Simulation summary

Within DFT-HSE06, a Si atom occupying a S lattice site in 2H-molybdenum disulfide (remark: a charge may not be stable) is found to have a lowest stable charge state q of -2 e.
A W interstitial in hexagonal boron nitride was studied in DFT-HSE06 (remark: a lower state may be missing; this method missed its lab check), where its lowest stable charge state q equals 0.00 e.
Within DFT-HSE06, a Fe interstitial in boron carbide (Cm) (remark: a lower state may be missing; a charge may not be stable; this method missed its lab check) is found to have a lowest stable charge state q of -2 e.
Within DFT-HSE06, a Ru interstitial in cubic yttrium oxide (Ia-3) (remark: a lower state may be missing; this method missed its lab check) is found to have a lowest stable charge state q of -2 e.
A Co interstitial in magnesium oxide (Fm-3m) was studied in DD-RSH-CAM (remark: a lower state may be missing; a charge may not be stable; a further charge may be stable; this method missed its lab check), where its lowest stable charge state q equals -1 e.
Mn on Ga's site in beta-Ga2O3 (C2/m) (on the 4i site with 6 O neighbours at a mean 2.00 Å) was studied in DFT-HSE06 (remark: this method missed its lab check), where its lowest stable charge state q equals -1 e.
A Zn interstitial in cuprite (cuprous oxide) was studied in DFT-HSE06 (remark: a lower state may be missing; a further charge may be stable; this method missed its lab check), where its lowest stable charge state q equals 0.00 e.
Within DFT-HSE06, a Ni atom occupying an Al lattice site in ordered Sc0.125Al0.875N (Cm) (an ordered alloy, on the 2a site with 4 N neighbours at a mean 1.91 Å) (remark: this method missed its lab check) is found to have a lowest stable charge state q of -2 e.
Within r2SCAN with HSE06 band edges, a Ta atom occupying an Al lattice site in alpha-alumina (R-3c) (remark: a charge may not be stable) is found to have a lowest stable charge state q of -2 e.
Within DD-RSH-CAM, a Ta interstitial in zincblende boron phosphide (F-43m) (remark: a lower state may be missing; this method missed its lab check) is found to have a lowest stable charge state q of -1 e.
Within r2SCAN+rVV10 with HSE06 band edges, a Mo interstitial in aluminum antimonide (F-43m) (remark: a lower state may be missing) is found to have a lowest stable charge state q of 0.00 e.
Within DD-RSH-CAM, a vanadium atom occupying a Zr lattice site in ferroelectric orthorhombic zirconia (remark: a charge may not be stable; the carriers may be the host's own; this method missed its lab check) is found to have a lowest stable charge state q of -3 e.
A Cr atom occupying a C lattice site in zincblende silicon carbide was studied in DFT-HSE06 (remark: this method missed its lab check), where its lowest stable charge state q equals 0.00 e.
A Ru atom occupying a Ti lattice site in PZT 50/50 (R3m) was studied in DD-RSH-CAM (remark: a charge may not be stable; the carriers may be the host's own), where its lowest stable charge state q equals -4 e.
A Ru interstitial in zincblende gallium arsenide (F-43m) was studied in DFT-HSE06 (remark: a lower state may be missing; this method missed its lab check), where its lowest stable charge state q equals 0.00 e.
Within r2SCAN with HSE06 band edges, a Mo atom occupying an Y lattice site in trigonal yttrium oxyfluoride (remark: a charge may not be stable; the carriers may be the host's own) is found to have a lowest stable charge state q of -3 e.
Within DD-RSH-CAM, Ag on Ga's site in CuAu-ordered GaAlAs2 (P-4m2) (an ordered alloy) is found to have a lowest stable charge state q of -2 e.
Ce on Si's site in α-quartz SiO2 (P3221) was studied in DFT-HSE06 (remark: a further charge may be stable; not checked against measurements), where its lowest stable charge state q equals -1 e.
Within DFT-HSE06, O on P's site in In4AsP3 (P-43m) (an ordered alloy) (remark: a charge may not be stable; this method missed its lab check) is found to have a lowest stable charge state q of -1 e.
An Er atom occupying a Hf lattice site in ordered Hf0.5Zr0.5O2 (Cmmm) was studied in DD-RSH-CAM (remark: a lower state may be missing; a further charge may be stable; this method missed its lab check), where its lowest stable charge state q equals -1 e.
Within DD-RSH-CAM, a W atom occupying an Y lattice site in YAG (YAG) (Ia-3d) (remark: the carriers may be the host's own; a charge may not be stable) is found to have a lowest stable charge state q of -1 e.